DFT results

- clean W(110) surface after addition of 4.7 Cl/nm², recoil ejection of W from the surface, W launched straight out along the surface normal, E_recoil = 13.31 eV, 10×W-W + 2×W-Cl bonds, 1.83 Å under the highest atom, A = 0.85 nm², T = 0 K, one run: r2SCAN molecular dynamics sphere-integrated magnetic moment on the W after 15.08 fs 0.00 μB, sphere-integrated magnetic moment on the W after 31.74 fs 1.16 μB, sphere-integrated magnetic moment on the W after 47.96 fs 2.29 μB, sphere-integrated magnetic moment on the W after 70.16 fs 3.42 μB, sphere-integrated magnetic moment on the W after 95.94 fs 3.92 μB, sphere-integrated magnetic moment on the W after 122.73 fs 4.18 μB